* pristine NiSi(010) in the Pnma setting with b as the smallest lattice parameter, surface Ni atom (bonded to 4 Si, and to Ge of the adsorbate; 0.1 Å above the adsorbate-free surface's top heavy atom) beside reacted GeCl4 (split into Cl3Ge (on Ni and Si) and Cl (on Si)), areal coverage of 0.89 per square nanometer: RPBE ΔSCF on r2SCAN+rVV10 geometries (remark: its lab check passed, but had no case like this; the thin slab distorts; the surface is metastable, as it has a lower form; other products may be lower) Ni 2p3/2 chemical shift referenced to the substrate's own Ni 2p3/2 line -0.34 eV